With ωB97M-V//r2SCAN+rVV10, we obtain for SiHCl3 adsorbed on amorphous SiO2 with 4.1 Si-CH3 per nm² (coverage 0.69 per nm², intact) (remark: not checked against measurements; one small patch, and a learned potential made the glass) a ΔE_ads (negative means binding) of -0.53 eV.
Calculations on BCl₃ on the 2×1 reconstructed Si(100) surface terminated by one F per dimer atom (coverage 0.85 per nm², intact) with rev-vdW-DF2//r2SCAN+rVV10 (remark: not checked against measurements; at best metastable, as a reacted form is lower in r2SCAN+rVV10) yield a ΔE_ads (negative means binding) of -0.23 eV.
With optB88-vdW//rev-vdW-DF2, we obtain for H₂O(ads) on PhEt/Ru(0001) (PhEt coverage 1.3 nm⁻²) (1.59 nm² cell, PhEt: ethylbenzene) (remark: the same calculation in rev-vdW-DF2 missed its lab check on clean surfaces) a binding energy to the surface (negative if bound) of -0.55 eV.
With rev-vdW-DF2//r2SCAN+rVV10, we obtain for HBr(ads) on surface-fluorinated monoclinic-phase HfO₂(-111) with 18.3 F per 100 Å² (coverage 0.76 per nm², intact) (remark: not checked against measurements; the surface is metastable, as it has a lower form) a ΔE_ads (negative means binding) of -0.25 eV.
With RPBE//rev-vdW-DF2, we obtain for Mo((CH3)3CN)2Cl2 adsorbed on Mo(110) (remark: the same calculation in rev-vdW-DF2 missed its lab check; some starts fell apart, so it may be short-lived) a binding energy to the surface (negative if bound) of -2.32 eV and an E_form (ref. Mo(s), CH₄(g), NH₃(g), HCl(g), H₂(g)) of 4.52 eV.
Calculations on SiBr₄ precursor or reactant on an unpassivated α-Al₂O₃(0001) surface (coverage 0.73 per nm², intact) with ωB97M-V//r2SCAN+rVV10 (remark: not checked against measurements; at best metastable, as a reacted form is lower in r2SCAN+rVV10) yield a ΔE_ads (negative means binding) of -0.86 eV.
Calculations on MeSH adsorbed on bare Cu2O(111) (coverage 0.81 per nm², intact) with RPBE-D3//r2SCAN+rVV10 (remark: not checked against measurements) yield a ΔE_ads (negative means binding) of -1.59 eV.
With vdW-DF2, we obtain for SiH(NMe2)3 adsorbed on TiN(111), with a full layer of O in the places of the next N, and H on one O in three (coverage 1.08 per nm², intact) (remark: not checked against measurements; an idealized termination) a ΔE_ads (negative means binding) of -0.96 eV.